crystal  symmetry  theory  remark  result
NaCaTi2W2FeCo3As6  Pm, no. 6  DFT-HSE06  -  computed smallest direct gap 0.92 eV
Pd3SnO8  Pmn21  AMSET without the carriers' screening of phonons (r2SCAN's bands fitted to HSE06's, with spin-orbit coupling)  -  fraction of electron scattering due to polar phonons in the pure crystal at 900 K 77 %; best-to-worst-axis S²σ ratio at 900 K from AMSET, at the electron concentration that maximizes the best-axis S²σ 184.3; peak n-type thermoelectric power factor S²σ at 900 K along the most favorable axis, from AMSET 52.0 μW/(cm K²); n-type electrical conductivity from AMSET at a carrier density of 10¹⁹ cm⁻³ and T = 900 K 4 S/cm; μn from AMSET at 900 K and 10¹⁹ electrons/cm³ 3 cm²/(V s)
NbVO4  I41md, no. 109  DFT-r2SCAN  without LO-TO splitting  highest optical phonon frequency at Γ 799 cm-1
CdI  Pnnm, no. 58  r2SCAN+rVV10  -  formation energy per atom -0.5 eV atom⁻¹
Sc3TiB8  Fmmm  DFT-r2SCAN  -  average volume per atom 10 Å³/atom
FeCoSi2 (102) surface  P21, no. 4  DFT-r2SCAN  -  surface formation energy 2.2 J/m^2
Cs12Cu5V6O24  P-1, no. 2  r2SCAN+U  -  density 4.12 g/cm^3; formation energy with respect to competing phases 31 meV per atom
Ti5Be2B8  P2/m, no. 10  DFT-r2SCAN  -  density 4.25 g/cm^3; formation energy with respect to competing phases 29 meV per atom; cohesive energy of the solid 6.27 eV atom⁻¹; DOS(EF) 0.23 per eV per atom
CuMnS2  I-42d, no. 122  Meep, on r2SCAN  -  extinction ratio of the wire grid at 248 nm 10.5 dB; wire-grid polarizer transmittance at 248 nm 68 %
Mn3FeGe2  Ibam, no. 72  r2SCAN, from the optical spectrum  -  plasma frequency of the conduction electrons 2.91 eV
Ba3Al6Si2O16 (11-1) surface  C2, no. 5  DFT-PBEsol  perhaps lowered by a distortion  surface formation energy 1.2 J/m^2
InTaO3  R3m, no. 160  DFT-r2SCAN  -  density 7.70 g/cm^3; cohesive energy of the solid 6.22 eV atom⁻¹